| Compound | Space group | Case | Theory | Remark | Result |
|---|---|---|---|---|---|
| YZnSn2 intermetallic | P4/nmm | relaxed using the r2SCAN functional | r²SCAN | - | specific Sharvin conductance, (001) plane 0.361 ×10¹⁵ S/m²; specific Sharvin conductance, (100) plane 0.565 ×10¹⁵ S/m²; specific Sharvin conductance, (110) plane 0.516 ×10¹⁵ S/m²; specific Sharvin conductance, (101) plane 0.541 ×10¹⁵ S/m²; specific Sharvin conductance, (111) plane 0.507 ×10¹⁵ S/m² |
| Mg2Rh5GeB2 | P4/mbm | relaxed using the r2SCAN functional | r2SCAN + spin-orbit coupling | - | specific Sharvin conductance, (001) plane 0.301 ×10¹⁵ S/m²; specific Sharvin conductance, (100) plane 0.217 ×10¹⁵ S/m²; specific Sharvin conductance, (110) plane 0.217 ×10¹⁵ S/m²; specific Sharvin conductance, (101) plane 0.294 ×10¹⁵ S/m²; specific Sharvin conductance, (111) plane 0.289 ×10¹⁵ S/m² |
| rock-salt LuS | Fm-3m | - | HSE06 | not checked against measurements | specific Sharvin conductance, (001) plane 0.740 ×10¹⁵ S/m²; specific Sharvin conductance, (110) plane 0.811 ×10¹⁵ S/m²; specific Sharvin conductance, (111) plane 0.836 ×10¹⁵ S/m²; average Sharvin conductance per unit area over all plane orientations 0.799 ×10¹⁵ S/m² |
| LuNiGe (lutetium nickel germanide) | Pnma | geometry optimized at the r²SCAN level, axis convention b < a < c | LAK | - | specific Sharvin conductance, (111) plane 0.522 ×10¹⁵ S/m² |
| Sc9Ni5Ge8 (scandium nickel germanide) | Immm | r²SCAN geometry, a < b < c setting | HSE06 | - | specific Sharvin conductance, (001) plane 0.151 ×10¹⁵ S/m²; specific Sharvin conductance, (100) plane 0.417 ×10¹⁵ S/m²; specific Sharvin conductance, (010) plane 0.229 ×10¹⁵ S/m²; specific Sharvin conductance, (110) plane 0.394 ×10¹⁵ S/m²; specific Sharvin conductance, (101) plane 0.413 ×10¹⁵ S/m²; specific Sharvin conductance, (011) plane 0.224 ×10¹⁵ S/m² |
| Pd13Tl9 intermetallic | P-3m1 | relaxed using the r2SCAN functional | r2SCAN + spin-orbit coupling | - | specific Sharvin conductance, (0001) plane 0.269 ×10¹⁵ S/m²; specific Sharvin conductance, (10-10) plane 0.273 ×10¹⁵ S/m²; specific Sharvin conductance, (11-20) plane 0.269 ×10¹⁵ S/m²; specific Sharvin conductance, (10-11) plane 0.277 ×10¹⁵ S/m² |
| SrPt2Cd4 intermetallic | P4_2/mnm | relaxed using the r2SCAN functional | r2SCAN + spin-orbit coupling | - | specific Sharvin conductance, (001) plane 0.521 ×10¹⁵ S/m²; specific Sharvin conductance, (100) plane 0.388 ×10¹⁵ S/m²; specific Sharvin conductance, (110) plane 0.414 ×10¹⁵ S/m²; specific Sharvin conductance, (101) plane 0.530 ×10¹⁵ S/m²; specific Sharvin conductance, (111) plane 0.522 ×10¹⁵ S/m² |
| Ca4In2N (calcium indium nitride) | I4_1/amd | relaxed using the r2SCAN functional | PBEsol | - | specific Sharvin conductance, (001) plane 0.0477 ×10¹⁵ S/m²; specific Sharvin conductance, (100) plane 0.244 ×10¹⁵ S/m²; specific Sharvin conductance, (110) plane 0.265 ×10¹⁵ S/m²; specific Sharvin conductance, (101) plane 0.242 ×10¹⁵ S/m²; specific Sharvin conductance, (111) plane 0.264 ×10¹⁵ S/m² |